## K7AsS2 [P63/mmc, No. 194]
HSE06+D3 results
mean atomic volume: 33.0 Å3/atom

## K2PbI4 (potassium lead iodide) [Cmmm, No. 65]
HSEsol results
mean atomic volume: 48.1 Å3/atom